Simulation summary

Crystal & Space group & System & Method & Calculated electronic band gap [eV] \\
\hline
W$_{5}$Te$_{8}$ & C2/m, monoclinic & same cell size and shape as Cr$_{5}$Te$_{8}$ & LAK & 0.00 \\
Sr$_{2}$IrPtSi$_{2}$ & P$\bar{4}$m2, tetragonal & sheared by +5.4% between the [100] and [001] axes & LDA & 0.00 \\
Sn$_{8}$GePb$_{7}$ & P$\bar{4}$, tetragonal & -2.4% (110) biaxial strain & PBEsol & 0.00 \\
PbBi$_{2}$Te$_{2}$Se$_{2}$ & P2/m, monoclinic & uniaxial [100] strain of -3% & HSE06 & 0.65 \\